Simulation summary

r²SCAN predicts that SiO2 (P3_121) (α-quartz phase, strained along the (10-10) normal, zero transverse strain) has a volumetric strain at a tensile strain of 15% of 15.0 %, a volumetric strain at a tensile strain of 18% of 18.0 %, a volumetric strain at a tensile strain of 21% of 21.0 %, a volumetric strain at a tensile strain of 21.8% of 21.7 %, a volumetric strain at a tensile strain of 22.5% of 22.5 % and a volumetric strain at a tensile strain of 24% of 24.0 %.
r²SCAN predicts that AlN (P63mc) (wurtzite structure, in uniaxial strain normal to (11-20), lateral lattice held) has a volumetric strain at a tensile strain of 18% of 18.0 % and a volumetric strain at a tensile strain of 21% of 21.0 %.
r²SCAN predicts that ordered C-for-Si substitution (1 per 16 Si sites) in Si (Fd-3m) (neutral Si15C supercell, space group F-43m, uniaxial tension along [111], all other stress components relaxed) (remark: the structure may change to another form before the highest stress) has a volumetric strain at a tensile strain of 20% of 15.7 %, a volumetric strain at a tensile strain of 22.5% of 17.8 % and a volumetric strain at a tensile strain of 25% of 20.0 %.
r²SCAN predicts that ordered Al-for-Ga substitution (1 per 4 Ga sites) in GaAs (F-43m) (charge-neutral Ga3AlAs4 cell with P-43m symmetry, sheared on the (111) plane in the [11-2] direction, remaining stresses relaxed to zero) has a volumetric strain at a shear strain of 21% of -1.0 %, a volumetric strain at a shear strain of 24.5% of -1.4 %, a volumetric strain at a shear strain of 28% of -1.9 %, a volumetric strain at a shear strain of 31.5% of -2.5 %, a volumetric strain at a shear strain of 35% of -3.3 % and a volumetric strain at a shear strain of 38.5% of -4.2 %.